| Formula | Symmetry | Case | Functional | Result |
|---|---|---|---|---|
| In₇PAs₃Sb₃ | Imm2, orthorhombic | under biaxial strain of -3% in the (001) plane | PET-OMAD-S (machine-learned potential) | atomic volume 30 Å³ per atom |
| VTiHf₂O₈ | Cm, monoclinic | +3.6% biaxial strain parallel to (001), zero out-of-plane strain | MACE-MPA-0+D3(BJ) (machine-learned potential) | total energy per atom referenced to zero strain 28.15 meV atom⁻¹; average in-plane stress (tensile positive) 8.151 GPa |